According to DFT (LDA), Hf2Cd in I4/mmm has an E_form of -0.13 eV/atom.